rhombohedral Ra<sub>4</sub>AsP<sub>3</sub>H<sub>4</sub> in R3m; r2SCAN meta-GGA (remark: doubtful); average high-frequency dielectric constant: 5.666; isotropically averaged refractive index n(λ → ∞): 2.380
triclinic ZnGa<sub>2</sub>STe<sub>2</sub>Se in P1, under biaxial strain of +1.6% in the (100) plane, other dimensions fixed; DFT (PBEsol) (remark: doubtful); average high-frequency dielectric constant: 9.029; isotropically averaged refractive index n(λ → ∞): 3.005
AgBaIrH6 in F-43m; r2SCAN meta-GGA; average high-frequency dielectric constant: 4.557; isotropically averaged refractive index n(λ → ∞): 2.135; birefringence (n<sub>e</sub> − n<sub>o</sub>): 0.000
tetragonal Cs<sub>2</sub>GeF<sub>2</sub>Cl<sub>4</sub> in I4/mmm, external pressure of 2 GPa; DFT (PBEsol); average high-frequency dielectric constant: 2.895; isotropically averaged refractive index n(λ → ∞): 1.702; birefringence (n<sub>e</sub> − n<sub>o</sub>): -0.077